Simulation summary

| Formula | Symmetry | Method | Result |
|---|---|---|---|
| ZrCuAg | P-6m2 | DFT (r2SCAN) | unscreened plasma energy of free electrons 4.99 eV; least unscreened plasma energy over polarisations 4.60 eV; lowest plasmon 12.28 eV; plasmonic quality −ε1/ε2 at 633 nm 0.38; sunlight absorbed by an opaque piece 37 %; daylight through a 10 nm film 18 % |
| IrPd3Al4 | P4/mmm | DFT (r2SCAN) | unscreened plasma energy of free electrons 6.45 eV; least unscreened plasma energy over polarisations 6.34 eV; lowest plasmon 19.25 eV; plasmonic quality −ε1/ε2 at 633 nm 0.88; sunlight absorbed by an opaque piece 35 %; daylight through a 10 nm film 54 % |
| CaZn3Al | I4mm | DFT (r2SCAN) | unscreened plasma energy of free electrons 6.86 eV; least unscreened plasma energy over polarisations 6.65 eV; lowest plasmon 12.12 eV; plasmonic quality −ε1/ε2 at 633 nm 0.70; sunlight absorbed by an opaque piece 29 %; daylight through a 10 nm film 30 % |
| Ba2AgZn3Ge4 | P-4m2 | DFT (r2SCAN) | unscreened plasma energy of free electrons 3.99 eV; least unscreened plasma energy over polarisations 3.05 eV; lowest plasmon 11.94 eV; sunlight absorbed by an opaque piece 43 %; daylight through a 10 nm film 28 %; width of hyperbolic range 0.04 eV |